formula & symmetry & system & theory & density of states within about 0.2 eV of the Fermi energy [states/eV per atom] \\
\hline
AlCuNiTi & P$\bar{6}$m2 & with the lattice vectors of ZrNiCuAl & vdW-DF3-opt1 & 0.716 \\